First-principles data

hybrid DFT (HSE06) gives trigonal Ag1 Cl4 Pr1 (No. 143) (remark: 4f levels left out) a calculated minimum vertical gap between the valence and conduction bands of 4.96 eV.
DFT (r2SCAN) gives omeiite (OsAs2) (temperature: 300) a maximum directional lattice thermal conductivity at 300 K from the Boltzmann transport equation with r2SCAN of 31.01 W/(m·K), a lowest directional κL at 300 K (r2SCAN) of 27.60 W/(m·K), a r2SCAN anisotropy ratio (max/min) of the lattice thermal conductivity κL at 300 K of 1.1, an isotope-pure κph at T = 300 K, averaged over directions (BTE, r2SCAN) of 29.92 W/(m·K), a mean fractional phonon linewidth ⟨Γ/ω⟩ at T = 300 K from r²SCAN of 0.3 % and an off-diagonal share of the lattice thermal conductivity at 300 K from r2SCAN Boltzmann transport of 0.0 %.